Calculations on GeS3Sc2 in No. 164 with r2SCAN yield a mass per unit volume of 3.85 g/cc, a decomposition energy ΔEd (compound minus competing phases) of 437 meV per atom, an E_coh of 4.85 eV/atom and a density of states at the Fermi level of 0.32 per eV per atom.
With r2SCAN+rVV10, we obtain for S2TaV in No. 194 a formation energy from the elements of -1.06 eV/atom.
With r2SCAN+rVV10, we obtain for ZrWS5 in P21/m a mean atomic volume of 20.1 Å^3/atom.
With r2SCAN, we obtain for antiperovskite Co3FeN a bulk modulus B of 236 GPa.
With HSE06+D3, we obtain for H4NdPd3 in No. 44 (remark: 4f levels left out) a theoretical E_gap of 0.00 eV.
Calculations on Fe3Sc2Si3 in No. 12 with r2SCAN yield a mass per unit volume of 4.83 g/cc, a decomposition energy ΔEd (compound minus competing phases) of 45 meV per atom, an E_coh of 5.04 eV/atom and a density of states at the Fermi level of 0.33 per eV per atom.
Calculations on As4Ba2Fe3K2P4Ru5 in No. 1 with r2SCAN yield a bulk modulus B of 57 GPa.
With r2SCAN, we obtain for HfO5Y2 in No. 62 a formation energy from the elements of -3.80 eV/atom.